Simulation summary

reaction of the F⁻ anion with Si(OH)3–Ge(SiH3)3 (model compound for SiGe) that cleaves the Si–Ge linkage in water, plus 3 explicit H2O, etchant conc. 1 M, proceeding associatively | ωB97M-V/SMD//B3LYP-D4 (remark: this method missed its lab check; ωB97M-V's barriers for Ge and SiGe are far above those from measured etch rates) | gas-phase electronic energy term in the Gibbs free energy barrier ΔG‡ at 25 °C -131.6 kJ mol⁻¹ | continuum solvation term of the activation Gibbs energy ΔG‡ at 25 °C 86.2 kJ mol⁻¹ | ΔZPVE term in ΔG‡ (25 °C) 17.4 kJ mol⁻¹ | thermal enthalpy contribution to ΔG‡ at 25 °C -5.9 kJ mol⁻¹ | entropic component of the activation free energy (−TΔS, 25 °C) 70.9 kJ mol⁻¹
hydroxylated (1-102) surface of α-Al2O3, with terminal and bridging OH at 4.1 and 4.1 nm⁻² respectively, etch step *Al + *OH + HF(g) → *Al-F + H2O(g) (HF turning OH into H2O), 1.22 nm² supercell | r2SCAN+rVV10 | zero-point contribution to ΔE_rxn from separated reactants to separated products 0.02 eV
amorphous gallium zinc oxide with an atomic Ga:Zn ratio of 1:5, Ga atom (neighbours O at 1.78, 1.80 and 1.81 Å; nearest metal Zn at 2.87 Å; 1.88 Å from the defect) at an O vacancy (charge +2; the missing O was bonded to 2 Ga and 1 Zn; nearest metals Ga at 1.9 Å, Zn at 2.2 Å, Zn at 3.3 Å, Zn at 3.5 Å and Zn at 3.5 Å) | HSE06 on r2SCAN geometries (remark: such values missed their lab check; a learned potential made the glass; includes a lasting rearrangement of the glass) | ⁷¹Ga quadrupole coupling constant (C_Q) 63.4 MHz | quadrupolar asymmetry parameter ηQ 0.14
*SiHCl2 → *SiCl2 + *H over Rh(100) | r2SCAN+rVV10//rev-vdW-DF2 (remark: the same calculation in rev-vdW-DF2 missed its lab check; the saddle is mainly another motion than the bond's breaking) | energy barrier for the surface reaction from the adsorbed initial state 0.17 eV